Simulation summary

When Zr2Ru3Al in P4/mmm is calculated with r2SCAN, the real part of the dielectric function at 633 nm is 13 and the dielectric loss factor ε″ at 633 nm wavelength is 20. We ran r2SCAN on LaAu2Ge3 in I4/mmm and found that its real part of the dielectric function at 633 nm is 4.9 and its dielectric loss factor ε″ at 633 nm wavelength is 21. We ran r2SCAN on Sr3Cu4Zn2 in C2/m and found that its real part of the dielectric function at 633 nm is -11 and its dielectric loss factor ε″ at 633 nm wavelength is 10. We ran r2SCAN on Rh5Zn4Si in P4/mmm and found that its real part of the dielectric function at 633 nm is -2.7 and its dielectric loss factor ε″ at 633 nm wavelength is 16. When Zr2PdGa in P4/mmm is calculated with r2SCAN, the real part of the dielectric function at 633 nm is -8.7 and the dielectric loss factor ε″ at 633 nm wavelength is 13. When LaCoIn2 in Cmcm is calculated with r2SCAN, the real part of the dielectric function at 633 nm is 7.1 and the dielectric loss factor ε″ at 633 nm wavelength is 23. When FeCo4Ni4 in I4/mmm is calculated with r2SCAN, the real part of the dielectric function at 633 nm is -9.7 and the dielectric loss factor ε″ at 633 nm wavelength is 23. We ran r2SCAN on MgMnNiRh in F-43m and found that its real part of the dielectric function at 633 nm is -4.5 and its dielectric loss factor ε″ at 633 nm wavelength is 18. When Au3Zn4 in Immm is calculated with r2SCAN, the real part of the dielectric function at 633 nm is -19 and the dielectric loss factor ε″ at 633 nm wavelength is 11. We ran r2SCAN on Zr5Ge2Si2 in Cmce and found that its real part of the dielectric function at 633 nm is 3.3 and its dielectric loss factor ε″ at 633 nm wavelength is 17. When CuAuZn2 in I4/mmm is calculated with r2SCAN, the real part of the dielectric function at 633 nm is -11 and the dielectric loss factor ε″ at 633 nm wavelength is 6.4. When PdRhSe3 in R-3 is calculated with r2SCAN, the real part of the dielectric function at 633 nm is 0.35 and the dielectric loss factor ε″ at 633 nm wavelength is 21. We ran r2SCAN on Y2PdIn8 in P4/mmm and found that its real part of the dielectric function at 633 nm is -10 and its dielectric loss factor ε″ at 633 nm wavelength is 28. When Ca3Ag2Zn4 in C2/m is calculated with r2SCAN, the real part of the dielectric function at 633 nm is -12 and the dielectric loss factor ε″ at 633 nm wavelength is 11. When Y5Ir4Zn in P4/mmm is calculated with r2SCAN, the real part of the dielectric function at 633 nm is -8.8 and the dielectric loss factor ε″ at 633 nm wavelength is 10. When La3Ir2 in R-3c is calculated with r2SCAN, the real part of the dielectric function at 633 nm is 7.0 and the dielectric loss factor ε″ at 633 nm wavelength is 12. We ran r2SCAN on Hf3RhSi3 in Cmcm and found that its real part of the dielectric function at 633 nm is 2.8 and its dielectric loss factor ε″ at 633 nm wavelength is 17. We ran r2SCAN on Ca2Ni3RhGe4 in P-4m2 and found that its real part of the dielectric function at 633 nm is -7.6 and its dielectric loss factor ε″ at 633 nm wavelength is 14. We ran r²SCAN+rVV10 on PrPdSb2 in P4/nmm and found that its real part of the dielectric function at 633 nm is -3.6 and its dielectric loss factor ε″ at 633 nm wavelength is 10. When Sr2Ir3PdGa4 in P-4m2 is calculated with r2SCAN, the real part of the dielectric function at 633 nm is -6.1 and the dielectric loss factor ε″ at 633 nm wavelength is 22. When HoAuIn in P-62m is calculated with r2SCAN, the real part of the dielectric function at 633 nm is 0.82 and the dielectric loss factor ε″ at 633 nm wavelength is 20. We ran r2SCAN on Sr2MgPt4Si3 in P-4m2 and found that its real part of the dielectric function at 633 nm is -7.5 and its dielectric loss factor ε″ at 633 nm wavelength is 11. We ran r²SCAN+rVV10 on SrZn2Bi2 in P-3m1 and found that its real part of the dielectric function at 633 nm is 19 and its dielectric loss factor ε″ at 633 nm wavelength is 11. When Sc3MgZn8 in P3m1 is calculated with r2SCAN, the real part of the dielectric function at 633 nm is -9.6 and the dielectric loss factor ε″ at 633 nm wavelength is 20.